First-principles data

When hexagonal intermetallic SrCuBi (space group P6_3/mmc) is calculated with GGA-PBE, the mass per unit volume is 7.03 g/cc, the decomposition energy ΔEd (compound minus competing phases) is 25 meV atom⁻¹, the cohesive energy (E_coh) is 3.09 eV atom⁻¹ and the DOS at the Fermi level is 0.04 per eV per atom.